Task: estimate the MACE-MPA-0 (machine-learned potential) result for Mg<sub>2</sub>Zn<sub>2</sub>Se<sub>3</sub>Te (Cm, #8).
Answer: formation energy from the elements -0.87 eV atom⁻¹

Task: estimate the DFT-PBEsol result for ZrSiC2 (P63mc).
Answer: formation energy from the elements 0.00 eV atom⁻¹

Q: What does DFT-HSE06 give for Hf<sub>2</sub>IrSi<sub>2</sub> (Immm, #71)?
A: The formation energy from the elements is -1.05 eV atom⁻¹.

Task: estimate the DFT-PBEsol result for Cu2NiO2 (P-3m1).
Answer: formation energy from the elements -0.40 eV atom⁻¹